wurtzite gallium nitride, Li_Ga–Sc_Ga, charge -1, spin 1/2, about C1 symmetry, nucleus: Sc with 4 N at 1.99 to 2.11 Å, part of the defect, 4.65 Å from the atom with the most spin; PBEsol on HSE06 geometries (remark: transition-metal guests' couplings missed their lab check); isotropic ⁴⁵Sc hyperfine coupling a: 1.03 MHz; axial ⁴⁵Sc hyperfine coupling b (A∥ = a + 2b): 1.63 MHz
HfZrO4 (HZO) (space group Pc, no. 7), Sc_Hf–H_i, polar orthorhombic phase, Hf and Zr in alternate (001) planes, charge -1, spin 1/2, about C1 symmetry, nucleus: Sc with 7 O at 2.10 to 2.32 Å and 1 H at 2.36 Å, part of the defect, 3.77 Å from the atom with the most spin; r²SCAN on HSE06 geometries (remark: transition-metal guests' couplings missed their lab check; this charge is never the stable one); isotropic ⁴⁵Sc hyperfine coupling a: -3.38 MHz; axial ⁴⁵Sc hyperfine coupling b (A∥ = a + 2b): -0.44 MHz
monoclinic hafnium oxide, Sc_Hf–Y_Hf, charge -1, spin 1/2, about C1 symmetry, nucleus: Sc with 7 O at 2.06 to 2.26 Å, part of the defect, 2.15 Å from the atom with the most spin; DD-PBE0 on HSE06 geometries (remark: transition-metal guests' couplings missed their lab check; this charge is never the stable one); isotropic ⁴⁵Sc hyperfine coupling a: -12.5 MHz; axial ⁴⁵Sc hyperfine coupling b (A∥ = a + 2b): 0.42 MHz
monoclinic zirconia (space group P2_1/c, no. 14), Sc_Zr–V_O, charge 0, spin 1/2, on the O site with 3 Zr at a mean 2.09 Å, about C1 symmetry, nucleus: Sc with 6 O at 2.06 to 2.22 Å, part of the defect, 4.16 Å from the atom with the most spin; HSE06 hybrid DFT (remark: transition-metal guests' couplings missed their lab check); isotropic ⁴⁵Sc hyperfine coupling a: 33.6 MHz; axial ⁴⁵Sc hyperfine coupling b (A∥ = a + 2b): 6.74 MHz